First-principles data

Al(CH<sub>3</sub>)<sub>3</sub>* → Al(CH<sub>3</sub>)<sub>2</sub>* + CH<sub>3</sub>* on F-precovered, Al-terminated Al<sub>3</sub>Ti(110) (15.0 F/nm²), 1.4 nm² of surface per periodic cell; harmonic transition-state theory on optB88-vdW//rev-vdW-DF2 (remark: the same calculation in rev-vdW-DF2 missed its lab check on clean surfaces' barriers; the layer has a lower arrangement that the search missed; the saddle has no imaginary mode on a rigid slab; the surface itself rearranges; may include a further rebuilding of the surface; any barrier to entering the layer is left out; the saddle is mainly another motion than the bond's breaking); log10 of the reactive sticking probability at 300 °C, assuming no blocking by the layer: -3.5
Si-N cleavage reaction in silicon nitride wet etching by aqueous HF<sub>2</sub>⁻ (model cluster Si(OH)<sub>3</sub>-NHSi(NH<sub>2</sub>)<sub>3</sub>), 3 extra explicit H2O, [etchant] = 1 M, associative pathway; ωB97M-V/SMD//B3LYP-D4 (remark: this method missed its lab check; ωB97M-V's Si-N barriers are far below those from measured etch rates); gas-phase electronic energy component of the Gibbs free energy of activation at 25 °C: -30.1 kJ mol⁻¹; implicit solvation contribution to the free energy barrier at 25 °C: 83.1 kJ mol⁻¹; zero-point correction to the Gibbs free energy barrier at 25 °C: 2.0 kJ mol⁻¹; thermal enthalpy correction to ΔG‡ (excluding ZPE) at 25 °C: -2.7 kJ mol⁻¹; entropic contribution (−TΔS‡) to the Gibbs free energy of activation at 25 °C: 5.3 kJ mol⁻¹
diamond cubic Si (Fd-3m, #227), As<sub>Si</sub>-S<sub>Si</sub> pair, charge 0, spin 1/2, about Cs symmetry, nucleus: Si with 1 S at 2.28 Å and 3 Si at 2.33 to 2.36 Å, 3.95 Å from the atom with the most spin; DD-PBE0 on HSE06 geometries (remark: the cell is far too small for this state; the isotropic part lacks core polarization); ²⁹Si isotropic hyperfine coupling constant: -20.5 MHz; anisotropic part b of the silicon-29 hyperfine interaction (where A∥ = a + 2b): -7.59 MHz
hydroxylated cubic bixbyite In<sub>2</sub>O<sub>3</sub>(111) (3.4 bridging OH/nm²), C atom (in C2H6GaO; bonded to 3 H and C) of the adsorbed product of the step O-GaEt2* + H2O → O-GaEt(OH)* + C2H6 (earlier: GaEt3 binds at O-H and loses Et as C2H6), coverage 0.56 × 10¹⁴ cm⁻²; r²SCAN+rVV10 (remark: the product may have lower forms); bond distance R(C–H): 1.09 Å; d(C–C): 1.53 Å; vertical position with respect to the top non-H surface atom prior to adsorption: 2.7 Å
α-cristobalite SiO2(101) with 4.9 single silanols per nm², band of the Hf-Cl stretch of Cl bonded to Hf (2 modes per cell) at the reacting site after the step O-HfCl3* + H2Se → O-HfCl2(SeH)* + HCl (earlier: HfCl4 binds at O-H and loses Cl as HCl), 1.6 nm² cell; rev-vdW-DF2 (remark: the product may have lower forms); average interatomic distance in the bonds that stretch: 2.350 Å
hydroxylated m-HfO<sub>2</sub>(-111) with 2.3 terminal OH, 2.3 bridging OH and 2.3 H<sub>2</sub>O per nm², N atom (in C6H18N3Sn; bonded to 2 C and Sn, and to Hf of the surface) of the adsorbed product of the step O-H* + Sn(NMe2)4 → O-Sn(NMe2)3* + HNMe2, coverage 0.76 × 10¹⁴ cm⁻²; r²SCAN+rVV10 (remark: the product may have lower forms); minimum N–C bond length: 1.47 Å; d<sub>max</sub>(N–C): 1.48 Å; bond distance R(N–Sn): 2.21 Å; bond length between adsorbate N and surface Hf: 2.43 Å; vertical position with respect to the top non-H surface atom prior to adsorption: 0.5 Å
niobium boride Nb<sub>5</sub>B<sub>6</sub> (Cmmm, #65), with lattice parameters ordered a < b; GGA-PBEsol (remark: not checked against measurements); a-axis Drude plasma energy squared: 27.4 eV²; (ħω_p,b)²: 25.6 eV²; cc component of the squared intraband plasma frequency, (ħω_p,cc)²: 22.6 eV²
first intermediate in the aqueous cleavage of the Hf-N bond of Hf(OH)3-NHHf(OH)3 (a cluster model of the oxidised surface of a nitride of Hf) by H3PO4, 3 further explicit waters, etchant at 1 mol/L, a path on which the metal first binds the new group; at this point: with the bond whole and a new group other than water on the metal; B3LYP-D4/C-PCM; Hf(central)–N(leaving) bond length: 2.255 Å
wurtzite AlN (P63mc), S on N's site next to a vacancy of Al, charge 0, spin 1, about Cs symmetry, nucleus: S with 3 Al at 2.25 Å, part of the defect, 2.98 Å from the atom with the most spin; PBEsol on HSE06 geometries (remark: the isotropic part lacks core polarization); isotropic component of the sulfur-33 hyperfine interaction: 14.7 MHz; dipolar part T of the ³³S hyperfine tensor (A∥ = A<sub>iso</sub> + 2T): 2.96 MHz
vapor-phase ligand metathesis of Hf(CH<sub>3</sub>)<sub>3</sub>Cl with Al(CH<sub>3</sub>)<sub>3</sub> giving Hf(CH<sub>3</sub>)<sub>4</sub> and Al(CH<sub>3</sub>)<sub>2</sub>Cl; PW6B95-D3(BJ)//ωB97X-D3(BJ) (remark: not checked against measurements); reaction enthalpy ΔH<sub>r</sub> (298 K): 42.7 kJ mol⁻¹
amorphous Ga-Zn oxide (Ga:Zn = 1:2), O atom (bonded to 1 Ga and 2 Zn; 3.62 Å from the defect) at an O vacancy (charge +2; the missing O was bonded to 1 Ga and 2 Zn; nearest metals Zn at 2.1 Å, Zn at 2.1 Å, Ga at 2.5 Å, Zn at 2.9 Å and Zn at 3.3 Å); r²SCAN (remark: not checked against measurements; a learned potential made the glass; includes a lasting rearrangement of the glass; without the cell's charged background, about 0.2 eV higher per unit of positive charge; with the core hole its sign may differ); initial-state ΔBE(O 1s) vs. the O mean in the defect-free film: 0.44 eV; initial-state O 1s core-level shift (CLS) from the same atom's binding energy in the pristine structure: 0.90 eV
GaF<sub>3</sub>(01-12) at its fivefold site, reaction Ga(acnac)* + 2 F* → Ga vacancy + GaF2(acnac)(g) (acnac = 4-iminopent-2-en-2-olate) at a top Ga atom (originally bonded to 5 F), simulation cell with a 2.01 nm² cross-section parallel to the surface; ωB97M-V//r²SCAN+rVV10 (remark: not checked against measurements); energy cost of releasing the etch product from the surface into the gas phase: 4.78 eV
AlH(CH<sub>3</sub>)Cl(ads) → AlHCl(ads) + CH<sub>3</sub>(ads) on η2-phase CuAl(001), Al/Cu-terminated, Miller indices referred to axes b < c < a; rev-vdW-DF2 (remark: this method puts whole depositions too far uphill); reaction energy relative to isolated adsorbed species, without coadsorbate interactions: 0.17 eV
monoclinic Ga<sub>2</sub>O<sub>3</sub>, S<sub>O</sub> center, 4i Wyckoff site, 3 Ga neighbours, mean distance 1.91 Å, chemical potentials set to the elemental phases; HSE (remark: not checked against measurements); E<sub>f</sub>(q = +2, E<sub>F</sub> = E<sub>VBM</sub>): 0.10 eV
zircon-type ZrSiO<sub>4</sub>, H<sub>i</sub> center, charge +1, C1 symmetry, local vibrational mode: the highest of 4, mainly a stretch of O-H; r²SCAN; mode kinetic energy fraction on the defect H: 0.94; normalized kinetic energy distribution (KED) weight in the mode for a neighboring O atom 1.00 Å away from the defect's H: 0.06; angle of the mode eigenvector to the crystallographic c axis at the defect's hydrogen atom: 87 deg
amorphous mixed oxide of indium, gallium and zinc in the atomic proportions 3:1:1, Ga atom (neighbours O at 1.81, 1.82, 1.89 and 1.95 Å; nearest metal In at 3.00 Å), pristine structure from quench run 6; HSE06 ΔSCF on r²SCAN geometries (remark: not checked against measurements; a learned potential made the glass); Ga 2p binding energy relative to the average for gallium in the defect-free film: 0.37 eV
polar o-HfO<sub>2</sub> with 6.25% of the cations replaced by Ca and 3.12% of the O sites left vacant as compensation, (111) layer under equibiaxial strain of 0%, one Hf<sub>30</sub>Ca<sub>2</sub>O<sub>62</sub> special quasi-random cell, domain-wall-free switching with interchange of spacer and polar sublayers; HSE06 on r²SCAN+rVV10 geometries; calculated energy band gap (at the transition state): 5.43 eV
Ti on the W sublattice in 2D Janus WSSe (2H, free-standing monolayer); r²SCAN+rVV10 (remark: such values missed their lab check); charge-state transition level (0/1−) referenced to the VBM: 0.69 eV; charge-state transition level (0/1−) under the CBM: 1.16 eV; CTL (0/-1) w.r.t. vacuum: -4.97 eV; charge-state transition level (1−/2−) referenced to the VBM: 1.69 eV; charge-state transition level (1−/2−) under the CBM: 0.16 eV; CTL (-1/-2) w.r.t. vacuum: -3.98 eV
amorphous mixed oxide of indium, gallium and zinc in the atomic proportions 3:2:1, In atom (bonded to 4 O and 1 H; to 5 O without the defect; 1.86 Å from the defect) at interstitial H (charge -1; as H on metal; nearest metals Zn at 1.7 Å, In at 1.8 Å, In at 2.6 Å, In at 3.3 Å and Ga at 3.7 Å); r²SCAN (remark: such values missed their lab check, which had only other elements; a learned potential made the glass; usually not the lowest form at this charge); indium-115 quadrupolar coupling C_Q: -149 MHz; EFG tensor asymmetry: 0.11
Si0.5Ge0.5(100)-(2×1), with one Cl on each dimer atom, etch step H(g) → H (on the site's neighbour Si), with the surface's Ge-Si parted (the first reaction of H• near the Ge-Si back bond of (*Si)2(*SiCl)GeCl), near the site: one Si that starts bonded to Si at 2.34, Ge at 2.39, Ge at 2.40 and Ge at 2.40 Å, 1.22 nm² cell; rev-vdW-DF2//r²SCAN+rVV10 (remark: r2SCAN+rVV10 missed its lab check on barriers; another bond may react more easily; one random arrangement of the alloy; semilocal DFT tends to lower or remove radicals' barriers; the saddle may be that of another motion); E<sub>act</sub> (adsorbed reactants → TS): 0.01 eV; transition-state energy relative to the separated reactants: -0.07 eV; reverse barrier height: 1.29 eV; effective activation energy E<sub>a</sub>,eff (greatest rise from any state to any later state): 0.01 eV
gaseous NbF5(NMe3), name: pentafluoro(trimethylamine)niobium; ωB97M-V//ωB97X-D3(BJ); Nb-centred 4d character of the orbital holding the additional electron in the structurally relaxed anion: 72 %; F-centred 2p character of the orbital holding the additional electron in the structurally relaxed anion: 19 %; proportion of the added electron's orbital lying outside the occupied shells of the free atoms at the optimized anion geometry: 9 %; RMS radius of the excess-electron orbital in the relaxed anion: 1.3 Å
zincblende InP, P<sub>In</sub>-Si<sub>In</sub> pair, charge +2, spin 1/2, about Cs symmetry, nucleus: Si with 4 P at 2.28 to 2.30 Å, part of the defect, 2.28 Å from the atom with the most spin; DD-PBE0 on HSE06 geometries (remark: the isotropic part lacks core polarization); ²⁹Si isotropic hyperfine coupling constant: -23.5 MHz; anisotropic part b of the silicon-29 hyperfine interaction (where A∥ = a + 2b): -3.56 MHz
gallium arsenide GaAs (F-43m, #216), Zn_Ga at the Ga core of the perfect 60° dislocation, Burgers vector 1/2⟨110⟩, line along ⟨110⟩, glide plane (111), core structure: glide set, with a 5/7 ring and a single period, one defect per 16.0 Å of line; r²SCAN (remark: this method missed its lab check in Si; includes the potential of a charged line, which depends on the cell); binding energy to the dislocation in charge state -1 (positive = attractive): 0.32 eV
SiHF* → SiH* + F* on Ir(100); r²SCAN+rVV10//rev-vdW-DF2 (remark: the same calculation in rev-vdW-DF2 missed its lab check); forward barrier E<sub>a</sub>,fwd, referenced to the adsorbed reactant: 1.36 eV
reaction Ru(Me-amd)2(CO)2* → Ru(Me-amd)(CO)2* + Me-amd* on Ru(10-15) precovered with 17.7 Si per nm², 1.69 nm² cell, Me-amd: N,N'-dimethylacetamidinate; harmonic transition-state theory on RPBE//rev-vdW-DF2 (remark: the surface itself rearranges; the layer is metastable; DFT didn't follow the whole path); log10 of the forward rate constant in s⁻¹ at 200 °C: 6.8; log10 of the forward rate constant in s⁻¹ at 300 °C: 7.7; log10 of the forward rate constant in s⁻¹ at 400 °C: 8.3; log10 of the reactive sticking coefficient at 300 °C: -14.5
amorphous GeS2, reaction S-S + HCl → S-Cl + H-S of one molecule with one S-S bond, at one 2.06 Å bond picked as typical, with the attacked S bonded to 1 S and 1 Ge, and the leaving S to 1 S and 1 Ge at an angle of 94° to the bond; r²SCAN+rVV10 (remark: not checked against measurements; a learned potential made the glass); reactant complex energy with respect to the isolated molecule and the empty glass: -0.33 eV
rutile SnO<sub>2</sub> (P4<sub>2</sub>/mnm, #136), Sb<sub>Sn</sub>-Vac<sub>Sn</sub> pair, ground-state configuration in each charge state; r²SCAN (remark: the supercell may bias an open shell's anisotropy; not checked against measurements); lowest principal value of the defect elastic dipole, q = -2, Fermi energy at the valence-band maximum (expansion positive): 0.9 eV; elastic dipole tensor, middle principal component, q = -2, E<sub>F</sub> at VBM, positive if the defect expands the lattice: 4.3 eV; largest principal value of the elastic dipole tensor in charge state -2 with the Fermi level at the VBM (positive for lattice expansion): 8.6 eV
homogeneous gas-phase protolytic reaction between IrCl(CO)<sub>3</sub> and H<sub>2</sub>O<sub>2</sub> producing Ir(OOH)(CO)<sub>3</sub> and HCl; ωB97X-D3(BJ); reacting Ir-Cl bond length in reactant 1: 2.33 Å; BO_Mayer(Ir–Cl) of the reacting bond in reactant 1: 0.75; first reactant's Hirshfeld charge on iridium: 0.00 e; R_H–O (reacting bond in reactant 2): 0.97 Å; Mayer's bond order for the reacting hydrogen-oxygen bond in the second-listed reactant: 0.98
cubic Y2O3 (Ia-3), vacancy of O next to a vacancy of Y, charge 0, spin 1/2, on the Y site with 6 O at a mean 2.28 Å, about C1 symmetry, nucleus: Y with 6 O at 2.19 to 2.32 Å, 2.28 Å from the atom with the most spin; HSE (remark: this charge is never the stable one; the isotropic part lacks core polarization); isotropic HFCC of ⁸⁹Y: 7.58 MHz; anisotropic ⁸⁹Y hyperfine parameter b (A∥ = a + 2b): 0.19 MHz
cleavage of SiCl<sub>4</sub>* into SiCl<sub>3</sub>* and Cl* on NiSi(111) with Ni/Si termination and 6.9 preadsorbed Cl per nm², 1.16 nm² of surface per periodic cell; harmonic transition-state theory on RPBE//rev-vdW-DF2 (remark: the saddle has no imaginary mode on a rigid slab; the saddle is mainly another motion than the bond's breaking; may be too fast, as any rise to the separated fragments isn't counted); log10 of the reactive sticking probability at 300 °C, assuming no blocking by the layer: -32.1
interstitial H in the near-interface region of the HfO<sub>2</sub>/Ga-terminated GaAs(001) system, 4.4 Å into the amorphous HfO2 from interface 2, the lower cation-terminated (001) face of GaAs against HfO2, bonded to 1 O at charge +1, bonded to 2 Hf at charge -1, Fermi level at the VBM of GaAs, against H2 molecules; r²SCAN (remark: one site in one model; includes a wider rearrangement of the stack; not checked against measurements); E<sub>form</sub>(q = +1): -1.61 eV
BN (F-43m, #216), C<sub>B</sub>-S<sub>N</sub> pair, charge +1, spin 1/2, about C3v symmetry, nucleus: N with 1 C at 1.46 Å and 3 B at 1.56 to 1.61 Å, 1.46 Å from the atom with the most spin, mean of 3 alike; HSE; ¹⁴N Fermi contact hyperfine constant: 5.49 MHz; ¹⁴N dipolar HFCC A<sub>dip</sub> (A∥ = A<sub>iso</sub> + 2A_dip): 0.65 MHz; quadrupolar coupling constant C<sub>Q</sub> for nitrogen-14: 2.61 MHz; asymmetry parameter of the electric-field-gradient (EFG) tensor: 0.03; net unpaired spin inside the atomic Voronoi polyhedron: 0.004 electrons; local s-channel spin population (PAW-sphere projection): 0.001 electrons